Simulation summary

Task: estimate the LDA result for BiAlO3 (R3m) (+1% biaxial strain in the (0001) plane).
Answer: calculated band-gap energy 2.07 eV

Q: What does PBE give for cubic Li3Bi (Fm-3m)?
A: The arithmetic mean of the Voigt and Reuss shear moduli is 21.49 GPa, the VRH Young's modulus is 51.53 GPa, the C11 is 39.01 GPa, the C12 is 23.25 GPa and the C44 is 40.93 GPa.

Task: estimate the PBE result for Ga6GdNa (P4/mmm, tetragonal) ((110) biaxial strain, ε = -3%).
Answer: lattice constant a 4.287 angstrom, unit-cell parameter c 8.334 angstrom, density 6.500 g cm⁻³, average nearest-neighbor distance 2.944 angstrom, shortest Ga nearest-neighbour distance 2.944 angstrom and longest center-to-vertex distance in the Ga coordination polyhedron 3.114 angstrom

Task: estimate the PBEsol result for AgKMnS2 (I-4m2, tetragonal) (remark: not the ground state).
Answer: wavenumber of the lowest-lying optical phonon at the Brillouin zone centre (negative if imaginary) 67.12 cm^-1